Simulation summary

formula, case, method, remark, result
amorphous SiO2 with 4.1 OH/nm², "reaction O-H* + Ru(EtCp)2 → O-Ru(EtCp)* + EtCpH (Ru(EtCp)2 = bis(ethylcyclopentadienyl)ruthenium) at a full inhibitor layer of methanesulfonic acid (bound by MeSO3H + OH* → CH3SO3* + H2O; 3.4 per nm²), less one molecule per cell,, 1.45 nm² cell, gas at 10 Pa", transition-state theory on ωB97M-V//r2SCAN+rVV10, "not checked against measurements; from a constrained structure, not a true saddle; one patch of a glass that a learned potential made; the slab has a lower form; with estimated vibrations", "log10 of the net rate per site in s⁻¹, ignoring competing reactions (150 °C) -30.6; log10 of the net rate per site in s⁻¹, ignoring competing reactions (250 °C) -25.4; log10 of the net rate per site in s⁻¹, ignoring competing reactions (350 °C) -21.8"
bare W(110), "reaction Hf(NEtMe)4 → C12H31HfN4* + H* (by C-H scission; Hf(NEtMe)4 = tetrakis(ethylmethylamido)hafnium) at a full inhibitor layer of pyridine (bound by pyridine → C5H4N* + ½ H2; 4.7 per nm²), less one molecule per cell,, 1.48 nm² cell, gas at 10 Pa", transition-state theory on r2SCAN+rVV10, "not checked against measurements; assumes that the H is carried off; the inhibitors move aside, over an unknown barrier; with estimated vibrations", "log10 of the net rate per site in s⁻¹, ignoring competing reactions (150 °C) -10.7; log10 of the net rate per site in s⁻¹, ignoring competing reactions (250 °C) -10.1; log10 of the net rate per site in s⁻¹, ignoring competing reactions (350 °C) -9.6"
amorphous Al2O3 with 7.2 OH per nm², "reaction O-H* + Mo(NMe2)4 → O-Mo(NMe2)3* + HNMe2 (Mo(NMe2)4 = tetrakis(dimethylamido)molybdenum) at a full inhibitor layer of (dimethylamino)trimethylsilane (bound by SiMe3(NMe2) + H* → SiC3H9* + C2H7N; 2.7 per nm²), 1.11 nm² cell, gas at 10 Pa", transition-state theory on rev-vdW-DF2//r2SCAN+rVV10, not checked against measurements; one patch of a glass that a learned potential made; the slab has a lower form; with estimated vibrations, "log10 of the net rate per site in s⁻¹, ignoring competing reactions (150 °C) -30.4; log10 of the net rate per site in s⁻¹, ignoring competing reactions (250 °C) -25.6; log10 of the net rate per site in s⁻¹, ignoring competing reactions (350 °C) -22.3"
Ru(0001) (clean surface), "reaction MoO2Cl2 → MoO2Cl* + Cl* at a full inhibitor layer of ethanol (bound by EtOH → C2H5O* + ½ H2; 5.7 per nm²), 1.57 nm² cell, gas at 10 Pa", transition-state theory on r2SCAN+rVV10, "not checked against measurements; from a constrained structure, not a true saddle; the adsorbed precursor is ionized, so this holds only at about one per cell; the inhibitors move aside, over an unknown barrier; the top may be a constrained point on the way into the layer; with estimated vibrations", "log10 of the net rate per site in s⁻¹, ignoring competing reactions (250 °C) -0.6; log10 of the net rate per site in s⁻¹, ignoring competing reactions (400 °C) -0.6; log10 of the net rate per site in s⁻¹, ignoring competing reactions (550 °C) -0.6"
bare TiN(100), "reaction H2 → H* + H* (on the surface's metal atoms), 1.16 nm² cell, gas at 10 Pa", transition-state theory on rev-vdW-DF2//r2SCAN+rVV10, r2SCAN+rVV10 missed its lab check on barriers; assumes that the H is carried off, "log10 of the net rate per site in s⁻¹, ignoring competing reactions (150 °C) -10.1; log10 of the net rate per site in s⁻¹, ignoring competing reactions (250 °C) -7.6; log10 of the net rate per site in s⁻¹, ignoring competing reactions (350 °C) -5.8; log10 of the net rate per site in s⁻¹, ignoring competing reactions (450 °C) -4.6"
"OH/NH-covered β-Si3N4(0001), with 6.0 OH nm⁻² and 6.0 NH nm⁻²", "reaction O-H* + MoO2Cl2 → O-MoO2Cl* + HCl at a full inhibitor layer of (dimethylamino)trimethylsilane (bound by SiMe3(NMe2) + H* → SiC3H9* + C2H7N; 2.0 per nm²), 1.50 nm² cell, gas at 10 Pa", transition-state theory on rev-vdW-DF2//r2SCAN+rVV10, "not checked against measurements; from a constrained structure, not a true saddle; the slab has a lower form; with estimated vibrations", "log10 of the net rate per site in s⁻¹, ignoring competing reactions (250 °C) -10.0; log10 of the net rate per site in s⁻¹, ignoring competing reactions (400 °C) -7.9; log10 of the net rate per site in s⁻¹, ignoring competing reactions (550 °C) -6.4"
Cu(111) (clean surface), "reaction [C4H9O3P]H* + RuCp2 → [C4H9O3P]Ru(C5H5)* + CpH (RuCp2 = bis(cyclopentadienyl)ruthenium) at a full inhibitor layer of butylphosphonic acid (bound by BuPO3H2 → PC4H10O3* + ½ H2; 5.4 per nm²), 1.48 nm² cell, gas at 10 Pa", transition-state theory on optB88-vdW//r2SCAN+rVV10, "not checked against measurements; from a constrained structure, not a true saddle; the final products' energy is unknown; with estimated vibrations", "log10 of the net rate per site in s⁻¹, ignoring competing reactions (150 °C) -64.3; log10 of the net rate per site in s⁻¹, ignoring competing reactions (250 °C) -51.9; log10 of the net rate per site in s⁻¹, ignoring competing reactions (350 °C) -43.5"
amorphous HfO2 with 6.7 OH per nm², "reaction Hf(NMe2)4 → HfC8H24N4(H)* (in which the surface's O-H bond parts, with what it took from the surface in brackets; Hf(NMe2)4 = tetrakis(dimethylamido)hafnium) at a full inhibitor layer of pivalic acid (bound by tBuCOOH + OH* → C5H9O2* + H2O; 3.3 per nm²), less one molecule per cell,, 1.19 nm² cell, gas at 10 Pa", transition-state theory on rev-vdW-DF2//r2SCAN+rVV10, "not checked against measurements; a product has no bond to the surface, and might desorb; an unconfirmed saddle; one patch of a glass that a learned potential made; the product can fall back, so it assumes a further step that takes 1 s; with estimated vibrations", "log10 of the net rate per site in s⁻¹, ignoring competing reactions (150 °C) -16.8; log10 of the net rate per site in s⁻¹, ignoring competing reactions (250 °C) -17.6; log10 of the net rate per site in s⁻¹, ignoring competing reactions (350 °C) -18.1"